Calculated properties

amorphous In-Ga-Zn oxide (In:Ga:Zn = 1:4:1), Ga atom (neighbours O at 1.84, 1.85, 1.90, 1.94 and 2.03 Å; nearest metal Zn at 2.98 Å; 2.53 Å from the defect) at interstitial H (charge +1; as a hydroxyl; nearest metals Zn at 2.4 Å, Ga at 2.5 Å, Ga at 2.5 Å, In at 2.7 Å and In at 2.8 Å); LAK on r2SCAN geometries (remark: such values missed their lab check; a learned potential made the glass); ⁷¹Ga quadrupole coupling constant (C_Q): 16.9 MHz; asymmetry parameter η of the electric field gradient tensor: 0.20